{"formula": "zinc-blende cadmium monosulfide", "case": "Ir_{Cd} defect", "xc": "DD-RSH-CAM", "closest iridium–sulfur distance, charge state 0 [angstrom]": 2.42, "magnitude of the Ir displacement from its lattice site for defect charge 0 [angstrom]": 0.03}